Computed values

According to DFT-LDA, ordered Mg₀.₅Zn₀.₅In (R-3m, No. 166) (remark: doubtful: the k-mesh, or the interpolation on it, may be too coarse) has an electronic density of states near the Fermi level (within about 0.2 eV) of 0.335 states/eV per atom.
At the r2SCAN meta-GGA level, cobalt palladium silicide (Co₂PdSi₂) (P4/mbm, No. 127) (+1.2% biaxial strain in the (100) plane) shows an electronic density of states near the Fermi level (within about 0.2 eV) of 0.527 states/eV per atom, a total energy per atom referenced to zero strain of 3.942 meV atom⁻¹ and a half-trace of the in-plane stress tensor (compression negative) of 4.482 GPa.
According to HSEsol, intermetallic TiVCr (Imma, No. 74) (on the lattice of TiTaCr) has an electronic density of states near the Fermi level (within about 0.2 eV) of 0.714 states/eV per atom.
According to r2SCAN meta-GGA, intermetallic FeCo₄Sn (C2/m, No. 12) has an electronic density of states near the Fermi level (within about 0.2 eV) of 0.856 states/eV per atom, a spin polarization around the Fermi energy of -62.66 % and a largest local magnetic moment (spin contribution) of 2.757 μ_B.
At the DFT (PBEsol) level, potassium tantalum bromide (K₂TaBr₆) (Fm-3m, No. 225) (on the lattice of K2TaCl6) shows an electronic density of states near the Fermi level (within about 0.2 eV) of 0.608 states/eV per atom.
At the HSE12s level, InB₃N₃Sb (Cm, No. 8) (remark: doubtful: it relaxed to a cell whose proportions differ from the given one's by over 8%) shows an electronic density of states near the Fermi level (within about 0.2 eV) of 0.180 states/eV per atom.
According to BLYP, intermetallic RhAu₅ (C2/m, No. 12) has an electronic density of states near the Fermi level (within about 0.2 eV) of 0.651 states/eV per atom.
According to WC, intermetallic NiZn₂Cu₅ (Pmmm, No. 47) has an electronic density of states near the Fermi level (within about 0.2 eV) of 0.375 states/eV per atom.
At the r2SCAN meta-GGA level, intermetallic TiTaWCo (F-43m, No. 216) shows an electronic density of states near the Fermi level (within about 0.2 eV) of 0.420 states/eV per atom, a ⟨vF⟩ of 3.050 10⁵ m/s, a G_Hill of 100.4 GPa, a Young's modulus (Voigt–Reuss–Hill average) of 261.1 GPa, an elastic constant C11 of 383.9 GPa and an elastic constant C12 of 136.1 GPa.
According to mBEEF, Hf2InN (P63/mmc) has an electronic density of states near the Fermi level (within about 0.2 eV) of 0.343 states/eV per atom.
At the DFT (PBEsol) level, intermetallic TaNbRuCo₃ (R3m, No. 160) (+1.6% biaxial strain in the (11-20) plane) shows an electronic density of states near the Fermi level (within about 0.2 eV) of 1.489 states/eV per atom, a spin polarization around the Fermi energy of -2.68 %, a largest local magnetic moment (spin contribution) of 0.276 μ_B, a total energy per atom referenced to zero strain of 8.614 meV atom⁻¹ and a half-trace of the in-plane stress tensor (compression negative) of 6.857 GPa.
At the HSE06 hybrid DFT level, MoCu (Pmma) shows an electronic density of states near the Fermi level (within about 0.2 eV) of 0.517 states/eV per atom and a ⟨vF⟩ of 5.125 10⁵ m/s.
According to MS0, CuO (cupric oxide) (P4₂/mmc, No. 131) has an electronic density of states near the Fermi level (within about 0.2 eV) of 0.526 states/eV per atom and a ⟨vF⟩ of 3.120 10⁵ m/s.
According to r²SCAN+SOC, cubic VSrO₃ (+6.75% shear strain between [110] and [001]) has an electronic density of states near the Fermi level (within about 0.2 eV) of 0.295 states/eV per atom, a largest local magnetic moment (spin contribution) of 1.008 μ_B and a magnitude of the largest atomic orbital magnetic moment of 0.020 μ_B.
According to DFT (PBEsol), Nb8Au (I4/mmm) (+2% biaxial strain in the (001) plane) has an electronic density of states near the Fermi level (within about 0.2 eV) of 0.870 states/eV per atom, a total energy per atom referenced to zero strain of 11.57 meV atom⁻¹ and a half-trace of the in-plane stress tensor (compression negative) of 5.194 GPa.
According to PBEsol+SOC, hexagonal InNi₃ has an electronic density of states near the Fermi level (within about 0.2 eV) of 1.167 states/eV per atom, a largest local magnetic moment (spin contribution) of 0.167 μ_B and a magnitude of the largest atomic orbital magnetic moment of 0.013 μ_B.
According to r2SCAN meta-GGA, ordered YSi₀.₅Ge₀.₅ (Amm2, No. 38) has an electronic density of states near the Fermi level (within about 0.2 eV) of 0.448 states/eV per atom, a ⟨vF⟩ of 4.934 10⁵ m/s, a G_Hill of 64.39 GPa, a Young's modulus (Voigt–Reuss–Hill average) of 155.8 GPa, a Hill-averaged Poisson ratio of 0.209 and an isotropic aggregate VP of 5.797 km/s.
At the DFT (PBEsol) level, rock-salt niobium carbide (+2.25% shear strain between [110] and [001]) (remark: doubtful: the differences between the cells may be largely numerical noise or rounding) shows an electronic density of states near the Fermi level (within about 0.2 eV) of 0.359 states/eV per atom and a ⟨vF⟩ of 8.120 10⁵ m/s.
At the HISS level, UAl2 (Fd-3m) shows an electronic density of states near the Fermi level (within about 0.2 eV) of 0.274 states/eV per atom, a spin polarization around the Fermi energy of -34.06 % and a largest local magnetic moment (spin contribution) of 2.512 μ_B.
According to DFT-LDA, intermetallic Mg₂Fe₃Ga (R-3m, No. 166) has an electronic density of states near the Fermi level (within about 0.2 eV) of 1.034 states/eV per atom, a spin polarization around the Fermi energy of -29.23 %, a largest local magnetic moment (spin contribution) of 1.734 μ_B, a magnetocrystalline anisotropy energy (positive for an easy axis) of -0.183 meV atom⁻¹, a Ku of -2.203 MJ/m³ and an orbital magnetic moment μL of the most magnetic species of 0.048 μ_B.
At the PBEsol+SOC level, MnNi3Al2 (P4/mmm) shows an electronic density of states near the Fermi level (within about 0.2 eV) of 0.558 states/eV per atom, a largest local magnetic moment (spin contribution) of 3.415 μ_B and a magnitude of the largest atomic orbital magnetic moment of 0.023 μ_B.
At the optB88-vdW level, intermetallic TiNi₄Au (F-43m, No. 216) (at 10 GPa) shows an electronic density of states near the Fermi level (within about 0.2 eV) of 0.635 states/eV per atom.
According to MS2, SrRu2Ge2 (I4/mmm) has an electronic density of states near the Fermi level (within about 0.2 eV) of 0.446 states/eV per atom.
At the TASK level, Mo5Fe3 (Cmmm) shows an electronic density of states near the Fermi level (within about 0.2 eV) of 0.664 states/eV per atom, a spin polarization around the Fermi energy of 21.73 % and a largest local magnetic moment (spin contribution) of 2.862 μ_B.